First-principles data

Task: estimate the r2SCAN ΔSCF on r2SCAN+rVV10 geometries result for a surface Ir atom (bonded to 9 Ir, and to O of the adsorbate; level with the adsorbate-free surface's top heavy atom; one of 2 alike) beside the adsorbed product of the step Cu(acac)2 → Cu(acac)* + acac* on pristine iridium (111) substrate (adsorption density 0.98 nm⁻²) (remark: its lab check passed, but had no case like this; the product may have lower forms).
Answer: BE(Ir 4f7/2) relative to the Fermi edge with single-line experimental calibration 60.65 eV, Ir 4f7/2 CLS relative to the substrate component -0.15 eV, Ir 4f7/2 CLS in the initial-state approximation, relative to the substrate peak -0.18 eV and Ir 4f7/2 final-state shift vs. the substrate line 0.03 eV